Crystal & Symmetry & Method & Bulk modulus [GPa] \\
\hline
AuIrS2 & R-3m & DFT-PBEsol & 134 \\
Nb$_{2}$WTiC$_{4}$ & Cm, monoclinic & DFT-PBEsol & 292 \\
CsYO$_{2}$ & R$\bar{3}$m, rhombohedral & DFT-PBEsol & 87 \\
ZrTi$_{2}$VGe$_{2}$ & P4mm, tetragonal & DFT-PBEsol & 143 \\
Hf$_{3}$Mg$_{2}$ & R$\bar{3}$m, rhombohedral & MACE-MPA-0 (machine-learned potential) & 80 \\
GaAl$_{3}$P$_{3}$Sb & R3m, rhombohedral & PET-OMat-S (machine-learned potential) & 69 \\
CsGaBr$_{3}$ & C2/m, monoclinic & DFT-PBEsol & 7 \\
Ni$_{2}$SnPbO$_{6}$ & R3, rhombohedral & HISS & 186 \\
V$_{3}$Pt$_{5}$ & Amm2, orthorhombic & PET-OMat-S (machine-learned potential) & 224 \\
YTeBr & P4/nmm, tetragonal & PET-OMat-S+D3(BJ) (machine-learned potential) & 61 \\
TaIrRhIn & I$\bar{4}$m2, tetragonal & DFT-PBEsol & 242 \\
Hf$_{4}$AuGaN$_{2}$ & P$\bar{6}$m2, hexagonal & PET-MAD-S 1.6 (machine-learned potential) & 158 \\